DFT results

Task: estimate the PET-OMat-S (machine-learned potential) result for W2CoNiAl4 [P4mm].
Answer: single-crystal elastic constant C44 103.8 GPa, polycrystalline Poisson's ratio ν (Hill average) 0.320, longitudinal acoustic velocity (polycrystalline average) 5.544 km/s, vt (polycrystal) 2.851 km/s and θD from elastic constants 397.6 K